[r2SCAN on HSE06 geometries] alpha-quartz O2Si, F interstitial defect adjacent to B substituting for Si (F_i–B_Si), charge -1, spin 1/2, about C1 symmetry, nucleus: O with 2 Si at 1.66 to 1.84 Å, part of the defect and with the most spin (remark: in a test radical the isotropic part was over 25% off the all-electron value): ¹⁷O isotropic hyperfine coupling constant = -45.1 MHz, axial component of the ¹⁷O hyperfine tensor, (A∥ − A_iso)/2 = -86.0 MHz
[DD-PBE0 on HSE06 geometries] InGaZnO4 (P2/m), F on O's site next to Li on Zn's site, Ga and Zn ordered in rows, charge +1, spin 1/2, on the O site with 3 In and 1 Zn at a mean 2.12 Å, about Cs symmetry, nucleus: O with 1 Ga at 1.93 Å and 3 In at 2.20 to 2.29 Å, 2.73 Å from the atom with the most spin, mean of 2 alike: ¹⁷O isotropic hyperfine coupling constant = -2.34 MHz, axial component of the ¹⁷O hyperfine tensor, (A∥ − A_iso)/2 = -7.19 MHz, nuclear quadrupole coupling constant of ¹⁷O = -2.03 MHz, site spin magnetisation (Voronoi-cell integration) = 0.038 electrons